| Crystal | Space group | Functional | Result |
|---|---|---|---|
| orthorhombic Zr2AgAl | Cmmm | r2SCAN meta-GGA | atomic volume 19 Å³/atom |
| trigonal Ni2Ga2Al | P-3m1 | SOGGA | DOS near EF (about ±0.2 eV) 0.270 states/eV per atom |
| tetragonal ScPtNiZn | I-4m2 | HSE06 hybrid DFT | DOS near EF (about ±0.2 eV) 0.283 states/eV per atom; average Fermi velocity 7.408 10⁵ m/s |
| tetragonal TiHf3 | P4/mmm | MACE-MPA-0 (machine-learned potential) | atomic volume 21 Å³/atom |